Crystal; Symmetry; Theory; Remark; Bulk modulus [GPa]
Mn2Cd2N; Cmmm, orthorhombic; PET-OMat-S (machine-learned potential); doubtful; 62